Simulation summary

* In2GaAlAs3P (Cm), -2% biaxial strain in the (001) plane: r²SCAN volume 24 Å³/atom
* Sr3Ca3As4P2 (P-62m): PET-OMAD-S (machine-learned potential) elastic Debye temperature 285.4 K
* I1 La1 O4 Y2 (No. 123): GGA-PBEsol mean electron mass 0.88 m_e
* Hf1 Ni3 Zn4 (No. 139), lattice fixed to that of HfTi₃Zn₄: PBEsol+SOC net moment 0.0 μB/atom
* Au1 Cl2 Cs1 I1 Rb3 (No. 6): HSE06 computed smallest direct gap 3.755 eV
* Br1 I2 Rb3 (No. 164): GGA-PBEsol bulk modulus 12 GPa
* Mg1 Pb1 Sr2 Te4 (No. 10): evGW@r²SCAN computed band gap 2.9 eV
* C2 Ga1 Nb4 P1 (No. 187): GGA-PBEsol elastic constant C44 170.6 GPa, Poisson's ratio (Hill average) 0.251, longitudinal speed of sound in a polycrystal 7.053 km/s, transverse speed of sound in a polycrystal 4.067 km/s, elastic Debye temperature 560.8 K
* Li1 Sc1 Te2 (No. 164): LDA computed band gap 0.2 eV
* Hf2RhNi (P4/mmm): PET-OMat-S (machine-learned potential) energy of formation -0.6 eV/atom
* Co1 Ru1 Ta1 Zn1 (No. 216): SevenNet-l3i5 (machine-learned potential) (remark: without LO-TO splitting) top optical phonon 188 cm-1
* Au1 In1 Te4 (No. 12), +3% biaxial strain in (001), no Poisson relaxation: HSE06 lowest optical phonon at the zone centre (negative if imaginary) 24.06 cm⁻¹
* As4Se3 (R-3m), -0.75% uniaxial strain along [1-100]: r²SCAN+D3(BJ) lattice constant a 3.728 Å, lattice constant c 39.62 Å, density 5.581 g/cm³, mean distance to the nearest neighbour 2.602 Å, shortest distance from As to its first shell of neighbours 2.519 Å, longest distance from As to its first shell of neighbours 2.777 Å
* Ag1 Ba2 O4 Sc1 (No. 123): MACE-MPA-0+D3(BJ) (machine-learned potential) lowest optical phonon at the zone centre (negative if imaginary) 74.68 cm⁻¹
* LiAgNb2O6 (R3): r²SCAN highest zone-centre vibration of the computed cell 887.5 cm⁻¹
* Cr3N2 (R-3m): r²SCAN+rVV10 density of states within about 0.2 eV of the Fermi level 0.691 states/eV per atom